{"compound": "Au4Cd3Sr", "space_group": "P3m1", "method": "HISS", "near-Fermi-level density of states (DOS, window half-width ≈ 0.2 eV) [states/eV per atom]": 0.343}
{"compound": "Bi3Cd4Cs", "space_group": "P4/mmm", "method": "TPSS", "near-Fermi-level density of states (DOS, window half-width ≈ 0.2 eV) [states/eV per atom]": 0.164}
{"compound": "Cl6NaZr2", "space_group": "P-31m", "system": "with the lattice vectors of NaTi2Cl6", "method": "SCAN", "near-Fermi-level density of states (DOS, window half-width ≈ 0.2 eV) [states/eV per atom]": 1.018}
{"compound": "Fe (iron)", "space_group": "Fm-3m", "system": "under uniaxial strain of +1.5% in the [111] direction", "method": "DFT (LDA)", "near-Fermi-level density of states (DOS, window half-width ≈ 0.2 eV) [states/eV per atom]": 1.643, "Fermi-surface average of v_F [10⁵ m/s]": 3.729, "spin polarization near E_F [%]": -6.26}
{"compound": "AlFe2GaIr4", "space_group": "P4/mmm", "method": "PBEsol+SOC", "near-Fermi-level density of states (DOS, window half-width ≈ 0.2 eV) [states/eV per atom]": 0.720, "largest on-site spin moment [μB]": 3.081, "maximum absolute m_orb over all atomic sites [μB]": 0.071}
{"compound": "Co4HfSc3", "space_group": "Pmmm", "system": "+1.5% equibiaxial strain in (001), other strain components zero", "method": "BEEF-vdW", "near-Fermi-level density of states (DOS, window half-width ≈ 0.2 eV) [states/eV per atom]": 0.419, "spin polarization near E_F [%]": 48.38, "largest on-site spin moment [μB]": 0.676}
{"compound": "HfNi2Y", "space_group": "P4/mmm", "system": "with the lattice vectors of YHfIr2", "method": "DFT (LDA)", "near-Fermi-level density of states (DOS, window half-width ≈ 0.2 eV) [states/eV per atom]": 0.718, "Fermi-surface average of v_F [10⁵ m/s]": 3.921}
{"compound": "Ag2CuAl4", "space_group": "R3m", "system": "-1% biaxial strain in the (0001) plane", "method": "TASK", "remark": "doubtful", "near-Fermi-level density of states (DOS, window half-width ≈ 0.2 eV) [states/eV per atom]": 0.242}
{"compound": "CrIr3", "space_group": "Pm-3m", "system": "+1.5% uniaxial strain along [111], other dimensions held", "method": "DFT (LDA)", "near-Fermi-level density of states (DOS, window half-width ≈ 0.2 eV) [states/eV per atom]": 0.746, "Fermi-surface average of v_F [10⁵ m/s]": 5.548, "spin polarization near E_F [%]": 35.48, "largest on-site spin moment [μB]": 1.371, "strain energy per atom [meV per atom]": 6.877, "longitudinal stress in uniaxial tension (+) or compression (−) [GPa]": 10.92}
{"compound": "Au3CuLa2Sn4", "space_group": "P-4m2", "method": "vdW-DF3-opt1", "near-Fermi-level density of states (DOS, window half-width ≈ 0.2 eV) [states/eV per atom]": 0.384}
{"compound": "CoNb3", "space_group": "P4/mmm", "method": "v2-sregTM", "near-Fermi-level density of states (DOS, window half-width ≈ 0.2 eV) [states/eV per atom]": 0.763, "Fermi-surface average of v_F [10⁵ m/s]": 4.575, "spin polarization near E_F [%]": 24.80, "largest on-site spin moment [μB]": 1.340}
{"compound": "Au4CdHf", "space_group": "C2/m", "system": "with the lattice vectors of HfAu4Zn", "method": "DFT (LDA)", "near-Fermi-level density of states (DOS, window half-width ≈ 0.2 eV) [states/eV per atom]": 0.301}
{"compound": "ordered FeS0.25Te0.75", "space_group": "P4mm", "system": "(001)-plane biaxial strain: +3%", "method": "MGGAC", "near-Fermi-level density of states (DOS, window half-width ≈ 0.2 eV) [states/eV per atom]": 0.810, "spin polarization near E_F [%]": -23.68, "largest on-site spin moment [μB]": 2.905}
{"compound": "Ag2Ba2Pd2Sb3", "space_group": "I-4m2", "method": "OFR2", "near-Fermi-level density of states (DOS, window half-width ≈ 0.2 eV) [states/eV per atom]": 0.208}
{"compound": "Cs3OsS4", "space_group": "I4/mmm", "method": "DFT-r2SCAN", "near-Fermi-level density of states (DOS, window half-width ≈ 0.2 eV) [states/eV per atom]": 0.570, "spin polarization near E_F [%]": 80.45, "largest on-site spin moment [μB]": 0.802}
{"compound": "Hf2MnS3Se3", "space_group": "Cm", "system": "with the lattice vectors of Ti2MnSe3S3", "method": "DFT-PBEsol", "near-Fermi-level density of states (DOS, window half-width ≈ 0.2 eV) [states/eV per atom]": 0.208, "spin polarization near E_F [%]": -36.03, "largest on-site spin moment [μB]": 2.697}
{"compound": "C2CuSc2", "space_group": "C2/m", "method": "LAK", "near-Fermi-level density of states (DOS, window half-width ≈ 0.2 eV) [states/eV per atom]": 0.328}
{"compound": "Ag2CuSn", "space_group": "Fm-3m", "system": "under 4 GPa pressure", "method": "rSCAN", "near-Fermi-level density of states (DOS, window half-width ≈ 0.2 eV) [states/eV per atom]": 0.215, "Fermi-surface average of v_F [10⁵ m/s]": 12.38}
{"compound": "Ag3BiSe4", "space_group": "I-42m", "method": "MVS", "near-Fermi-level density of states (DOS, window half-width ≈ 0.2 eV) [states/eV per atom]": 0.443}
{"compound": "FeLa2Te", "space_group": "R-3m", "method": "WC", "near-Fermi-level density of states (DOS, window half-width ≈ 0.2 eV) [states/eV per atom]": 1.498, "Fermi-surface average of v_F [10⁵ m/s]": 1.912, "spin polarization near E_F [%]": -50.54, "largest on-site spin moment [μB]": 2.128}
{"compound": "FeNi2Ta", "space_group": "P4/mmm", "method": "DFT-PBEsol", "near-Fermi-level density of states (DOS, window half-width ≈ 0.2 eV) [states/eV per atom]": 0.886, "Fermi-surface average of v_F [10⁵ m/s]": 1.869, "spin polarization near E_F [%]": -73.71, "largest on-site spin moment [μB]": 0.848, "total-energy difference E − E_Amm2 [meV per atom]": 1.05}
{"compound": "Ag3Co3W2", "space_group": "Amm2", "method": "DFT-PBEsol", "near-Fermi-level density of states (DOS, window half-width ≈ 0.2 eV) [states/eV per atom]": 1.019}
{"compound": "Ag2Al3Y2", "space_group": "C2/m", "method": "DFT-PBEsol", "near-Fermi-level density of states (DOS, window half-width ≈ 0.2 eV) [states/eV per atom]": 0.496}
{"compound": "CuIn3Lu4", "space_group": "P4/mmm", "system": "+2.4% equibiaxial strain in (001), other strain components zero", "method": "SG4", "remark": "doubtful", "near-Fermi-level density of states (DOS, window half-width ≈ 0.2 eV) [states/eV per atom]": 0.697}
{"compound": "Fe2MgNb", "space_group": "Fm-3m", "method": "HISS", "near-Fermi-level density of states (DOS, window half-width ≈ 0.2 eV) [states/eV per atom]": 0.221, "spin polarization near E_F [%]": 49.95, "largest on-site spin moment [μB]": 3.473}
{"compound": "AgGe2PdPt4", "space_group": "Cm", "method": "DFT-PBEsol", "near-Fermi-level density of states (DOS, window half-width ≈ 0.2 eV) [states/eV per atom]": 0.388}
{"compound": "AgAl3", "space_group": "P63/mmc", "method": "DFT (LDA)", "near-Fermi-level density of states (DOS, window half-width ≈ 0.2 eV) [states/eV per atom]": 0.446}
{"compound": "CNb2V", "space_group": "P6_3/mmc", "method": "DFT-PBEsol", "near-Fermi-level density of states (DOS, window half-width ≈ 0.2 eV) [states/eV per atom]": 0.903, "spin polarization near E_F [%]": 2.14, "largest on-site spin moment [μB]": 1.171}
{"compound": "Ni3Pd3Ga2", "space_group": "Pmmm", "method": "DFT-PBEsol", "near-Fermi-level density of states (DOS, window half-width ≈ 0.2 eV) [states/eV per atom]": 0.920, "spin polarization near E_F [%]": -38.60, "VRH shear modulus G [GPa]": 65.42, "polycrystalline Young's modulus (Hill) [GPa]": 176.4, "largest on-site spin moment [μB]": 0.402, "polycrystalline Poisson's ratio ν (Hill average)": 0.348}
{"compound": "GaMn2Ta", "space_group": "P4/mmm", "system": "(001)-plane biaxial strain: +1.2%", "method": "DFT-PBEsol", "near-Fermi-level density of states (DOS, window half-width ≈ 0.2 eV) [states/eV per atom]": 0.703, "Fermi-surface average of v_F [10⁵ m/s]": 2.328, "spin polarization near E_F [%]": -70.49, "largest on-site spin moment [μB]": 1.200, "magnetocrystalline anisotropy energy E_MCA (positive favors an easy axis) [meV per atom]": 0.268, "MAE density (easy axis if positive) [MJ/m³]": 3.264}
{"compound": "ZrIrNiSn", "space_group": "R3m", "system": "-1.2% uniaxial strain along [11-20]", "method": "DFT-HSE06", "near-Fermi-level density of states (DOS, window half-width ≈ 0.2 eV) [states/eV per atom]": 0.475, "Fermi-surface average of v_F [10⁵ m/s]": 5.103}
{"compound": "Hf3SSeTe4", "space_group": "P3m1", "method": "DFT-r2SCAN", "near-Fermi-level density of states (DOS, window half-width ≈ 0.2 eV) [states/eV per atom]": 0.143}